(010)-oriented MgZn$_{2}$O$_{3}$ surface (space group Pmn2$_{1}$, no. 31), 9.6 Å film
functional: vdW-DF3-opt1
remark: doubtful: it includes the strain energy of another functional's geometry
surface energy σ: 1.5 J/m2

(001)-oriented Mg$_{2}$SiO$_{4}$ surface (space group Fddd, no. 70), 10.8 Å film
functional: HISS
remark: doubtful: it includes the strain energy of another functional's geometry
surface energy σ: 1.2 J/m2